Calculated properties

Q: What does a collision-limit estimate on r2SCAN-D4//PBE0-D3(BJ) give for the gas-phase reaction ZrCl3(acac) → ZrCl3 + acac (acac: acetylacetonato) (remark: not checked against measurements)?
A: The log10 of an upper bound on the high-pressure rate constant in s⁻¹ (200 °C) is -34.2, the log10 of an upper bound on the high-pressure rate constant in s⁻¹ (300 °C) is -24.7 and the log10 of an upper bound on the high-pressure rate constant in s⁻¹ (400 °C) is -18.0.

Q: What does rev-vdW-DF2 give for an ordered monolayer of the alcohol C12H26O (R-OH → RO* + H*, R = dodecyl, H* on a surface anion) on bare monoclinic HfO2(001) (2.53 molecules per nm², 2 per cell) (remark: this kind of calculation missed its lab check; such changes were mostly too negative; includes a rearrangement of the surface)?
A: The change in work function on coating (the step in the vacuum level, with no band bending) is -0.98 eV.

Q: What does r²SCAN give for an O atom (bonded to 2 In, 1 Ga and 1 Zn; 3.86 Å from the defect) (the higher in shift of 2 such) at interstitial H (charge +1; as a hydroxyl; nearest metals Ga at 2.3 Å, Ga at 2.4 Å, In at 2.6 Å, Ga at 3.0 Å and Ga at 3.0 Å) in InGaZnO4 (amorphous, quench rate = 3 K/ps) (remark: not checked against measurements; a learned potential made the glass; without the cell's charged background, about 0.2 eV higher per unit of positive charge; with the core hole its sign may differ)?
A: The initial-state O 1s binding-energy shift (relative to its element's mean in the defect-free film) is 0.64 eV and the initial-state O 1s binding-energy shift (relative to the same atom without the defect) is 0.07 eV.

Q: What does vdW-DF2 give for tBuOH adsorbed on Ru(0001), with a quarter layer of O in hcp hollows (2×2) (non-dissociative adsorption, θ = 0.99 nm⁻²) (remark: not checked against measurements)?
A: The adsorption energy (negative if bound) is -0.93 eV.

Q: What does HSE06 + Boltzmann transport with a constant mean free path give for Zr5CuSn3 in P63/mcm (r2SCAN structure) (remark: the same calculation in r2SCAN missed its lab check; may not be converged; so anisotropic that a polycrystal's value can lie far from the mean)?
A: The apparent carrier density from the size of the mean Hall coefficient at 295 K is 1.89 ×10²² cm⁻³ and the Hall mobility at 295 K per nm of mean free path is 1.60 cm²/(V s).

Task: estimate the RPBE ΔSCF on r2SCAN+rVV10 geometries result for a C atom (in C2H6Si; bonded to 3 H and Si; one of 2 alike) of reacted SiMe2Cl2 (split into C2H6Si (on Ru) and 2 × Cl (on Al and Ru)) on RuAl(110) (clean surface) (adsorbate coverage of 1.00 per nm²) (remark: not checked against measurements; other products may be lower).
Answer: core-level C 1s binding-energy shift (relative to C bonded to 3 H and Si in gaseous SiMe2Cl2, after adding the adsorbate-free surface's work function) -2.39 eV

Task: estimate the r2SCAN on HSE06 geometries result for a P_Al center in w-aluminum nitride (charge -1, spin 1/2, about Cs symmetry, nucleus: N with 3 Al at 1.82 to 1.83 Å, 2.52 Å from the atom with the most spin) (remark: this charge is never the stable one; in a test radical the isotropic part was over 25% off the all-electron value).
Answer: isotropic ¹⁴N hyperfine coupling a 54.6 MHz and axial ¹⁴N hyperfine coupling b (A∥ = a + 2b) 8.23 MHz

Task: estimate the transition-state theory on r2SCAN+rVV10 result for the reaction Mo(CO)6 → Mo(CO)5* + CO at a full inhibitor layer of hexanethiol (bound by HexSH + OH* → C6H13S* + H2O; 4.5 per nm²), less one molecule per cell, on amorphous Al2O3 with 7.2 OH per nm² (1.11 nm² cell, gas at 10 Pa) (remark: not checked against measurements; from a constrained structure, not a true saddle; one patch of a glass that a learned potential made; the slab has a lower form; with estimated vibrations).
Answer: log10 of the prefactor of the reaction from the adsorbed state in s⁻¹ (250 °C) 12.3 and log10 of the rate constant of the reaction from the adsorbed state in s⁻¹ (250 °C) -12.8

Task: estimate the PBE0-D3(BJ)/SMD//B3LYP-D4 with 12 explicit outer waters result for the aqueous-phase reaction [Ni(H2O)6]²⁺ + C2H8N2 → [Ni(C2H8N2)(H2O)4]²⁺ + 2 H2O (ligand, in any protonation state: ethylenediamine) (remark: the same calculation in ωB97M-V/SMD missed its lab check; the method's mean absolute error on like measurements is 2.2 log units; a structure keeps a stray imaginary mode).
Answer: log10 of the binding constant at 25 °C 13.2

Task: estimate the rev-vdW-DF2//r2SCAN+rVV10 result for the reaction [C2H3O2]* + Mo(PhEt)2 → [C2H3O2]Mo(PhEt)* + PhEt (Mo(PhEt)2 = bis(ethylbenzene)molybdenum) at a full inhibitor layer of acetic acid (bound by AcOH → C2H3O2* + ½ H2; 7.4 per nm²), less one molecule per cell, on bare W(110) (1.48 nm² cell) (remark: not checked against measurements; from a constrained structure, not a true saddle; the top may be a constrained point on the way into the layer; the true top may be higher).
Answer: transition-state energy (relative to the separated reactants) 3.01 eV and activation barrier (from the adsorbed state) 3.53 eV

Task: estimate the optB88-vdW//rev-vdW-DF2 result for CH3CH(CH3)NCHCHNC(CH)CH3(a) → CH3C(CH)NCHCHNC(CH3)CH3(a) + H(a) on NiAl(110)-Al/Ni (remark: not checked against measurements).
Answer: reaction energy (each species adsorbed separately) 0.36 eV

Q: What does rev-vdW-DF2 give for β-diniobium nitride in P-31m (remark: not checked against measurements)?
A: The harmonic enthalpy of formation at 298 K (from solid Nb and N2 gas at 1 bar) is -1.032 eV/atom.

Q: What does r2SCAN+rVV10 with HSE06 band edges give for a Pd_In center in cubic indium(III) phosphide in F-43m (growth conditions chosen to minimise the dopant's formation energy, chemical potentials of -0.83 eV (Pd) and -0.38 eV (In) referenced to the elements) (remark: not checked against measurements)?
A: The formation energy with Fermi level at valence band top (charge +1) is 2.26 eV, the formation energy with Fermi level at valence band top (charge 0) is 2.60 eV, the formation energy with Fermi level at valence band top (charge -1) is 3.32 eV, the formation energy with Fermi level at valence band top (charge -2) is 4.60 eV, the formation energy with Fermi level at valence band top (charge -3) is 6.49 eV and the formation energy with Fermi level in mid gap is 2.60 eV.

Q: What does LAK + Boltzmann transport with a constant relaxation time give for the palladium thallium selenide Pd3Tl2Se2 in R-3m (r2SCAN-relaxed structure) (remark: the same calculation in r2SCAN missed its lab check on Hall coefficients for a constant mean free path)?
A: The ordinary weak-field Hall coefficient at 295 K (negative if electron-like) (field along a) is -5.84 ×10⁻¹⁰ m³/C, the ordinary weak-field Hall coefficient at 295 K (negative if electron-like) (field along c) is -1.65 ×10⁻¹⁰ m³/C and the ordinary weak-field Hall coefficient at 295 K (negative if electron-like) (averaged over directions) is -4.44 ×10⁻¹⁰ m³/C.

Task: estimate the r2SCAN + a Boltzmann size-effect model result for CuAuSn intermetallic in I4/mmm (orientation-averaged, single crystal, diffuse surface scattering (p = 0)) (remark: not checked against measurements; its bulk resistivity comes from a calculation that missed its lab check).
Answer: square-wire resistivity at 295 K (5 nm wide) 34.7 μΩ cm, square-wire resistivity at 295 K (10 nm wide) 22.8 μΩ cm, square-wire resistivity at 295 K (20 nm wide) 16.8 μΩ cm and square-wire resistivity at 295 K (50 nm wide) 13.4 μΩ cm

Q: What does optB88-vdW//r2SCAN+rVV10 give for tetrakis(dimethylamido)hafnium adsorbed on a full inhibitor layer of acetic acid (bound by AcOH + OH* → C2H3O2* + H2O; 3.8 per nm²), less one molecule per cell, on Ru(0001) surface covered by disordered RuO2 with 3.8 OH/nm² (Ru native-oxide model) (simulation cell cross-section 1.57 nm²) (remark: not checked against measurements; a better pose may have been missed; its electronic state is in doubt; one patch of a glass that a learned potential made; the reference layer relaxed to a lower form)?
A: The molecular adsorption energy (negative if bound) is -1.30 eV.

Q: What does DLPNO-CCSD(T)/CBS//B3LYP-D4 plus ωB97M-V/SMD solvation give for the aqueous cleavage of the Si-O bond of Si(OH)F2-OH by HF with H3O⁺ (3 further explicit waters, etchant at 1 mol/L, its parts already together, associative path) (remark: this method missed its lab check)?
A: The Gibbs energy barrier at 25 °C (largest rise from the reactants or any minimum reached first) is 51.2 kJ/mol and the log10 of the Eyring rate per bond in s⁻¹ (25 °C, 1 mol/L of preassociated etchant) is 3.8.

Q: What does RPBE//r2SCAN+rVV10 give for the reaction O-H* + SiMe3Cl → O-SiMe2Cl* + CH4 (first ligand exchange) on non-crystalline SiO2 with 4.1 surface OH per nm² (periodic surface cell, 1.45 nm²) (remark: not checked against measurements; one patch of a glass that a learned potential made)?
A: The adsorption energy before reaction (negative if bound) is 0.13 eV, the reaction energy (from the separated reactants to the separated products) is -1.11 eV, the reaction energy (from the separated reactants to the adsorbed products, before desorption) is -1.00 eV and the desorption energy of the gaseous product is -0.11 eV.

Q: What does r2SCAN+rVV10 give for HfCp(NMe2)3 adsorbed on hydroxylated monoclinic ZrO2(-111), with 4.5 bridging OH per nm² (non-dissociative adsorption, θ = 0.75 nm⁻²) (remark: at best metastable, as a reacted form is lower in r2SCAN+rVV10)?
A: The deformation energy of the surface is 0.43 eV, the deformation energy of the adsorbate is 1.34 eV, the interaction energy of the deformed adsorbate and surface is -3.05 eV and the nonlocal dispersion term of the adsorption energy is -0.93 eV.

Task: estimate the r2SCAN+rVV10 result for La-doped antipolar o-ZrO2 (Pbca), La on 6.25% of cation sites, 1.56% compensating and 1.56% uncompensated V_O as fractions of O sites (fully relaxed, single Zr30La2O62 SQS).
Answer: effective coordination number of La 6.1, mean bond length of La 2.415 Å, effective coordination number of Zr 6.6, mean bond length of Zr 2.148 Å, effective coordination number of O 3.4 and mean bond length of O 2.151 Å

Task: estimate the ωB97M-V//ωB97X-D3(BJ) result for gaseous Ni(allyl) (name: (allyl)nickel) (remark: not checked against measurements).
Answer: adiabatic ionization energy 6.73 eV, vertical electron affinity 0.50 eV, adiabatic electron affinity 0.56 eV and anion vertical detachment energy 0.59 eV

Task: estimate the LAK + Boltzmann transport with a constant mean free path result for Lu2Ni2In intermetallic in P4/mbm (r2SCAN-relaxed structure) (remark: the same calculation in r2SCAN missed its lab check).
Answer: ordinary weak-field Hall coefficient at 295 K (negative if electron-like) (field along a) -0.985 ×10⁻¹⁰ m³/C, ordinary weak-field Hall coefficient at 295 K (negative if electron-like) (field along c) 0.264 ×10⁻¹⁰ m³/C and ordinary weak-field Hall coefficient at 295 K (negative if electron-like) (averaged over directions) -0.568 ×10⁻¹⁰ m³/C

Task: estimate the HISS result for an O vacancy holding two H in amorphous Ga-Zn oxide (Ga:Zn = 5:1) (mean over sites) (remark: a learned potential made the glass; not checked against measurements).
Answer: transition level below conduction band (+2/0) 0.51 eV and transition level below conduction band (+2/0, after any downhill hop at each charge) 0.64 eV

Q: What does B2GP-PLYP-D3(BJ)//ωB97X-D3(BJ) give for the gas-phase dissociative ionization e⁻ + Ge(OMe)2 → Ge(OMe)⁺ + OCH3 + 2 e⁻ (remark: not checked against measurements)?
A: The thermochemical threshold energy at 0 K is 10.41 eV.